DFT results

According to GGA-PBE, orthorhombic Mn2HgSn (space group Pmmm, orthorhombic) has a lattice constant a of 3.118 Å, a unit-cell parameter b of 3.775 Å, a unit-cell parameter c of 6.128 Å, a density of 9.880 g/cc, a mean nearest-neighbour (NN) spacing of 2.879 Å and a distance from tin to the closest atom in its first coordination shell of 2.870 Å.
At the GGA-PBEsol level, hexagonal Ga2AlN3 (space group P6_3mc, hexagonal) (remark: doubtful) shows a double refraction (ne − no) of 0.035.
At the PET-OMAD-S (machine-learned potential) level, monoclinic CdZn5O6 (space group Cm, monoclinic) (-2% strain applied along the [100] axis) shows a volume of 12.4 Å³ per atom.
According to GGA-PBEsol, monoclinic Cu3Al2 (space group C2/m, monoclinic) (+0.5% (001) biaxial strain) has a longest Cu bond length in the first coordination shell of 3.282 Å.